First-principles data

triclinic Hg7Cd8PtSe8S8 [P1, triclinic] was studied in r2SCAN+rVV10, where its bulk modulus equals 56 GPa.
orthorhombic Sc5As2Se [Pnma, orthorhombic] was studied in r2SCAN, where its bulk modulus equals 91 GPa.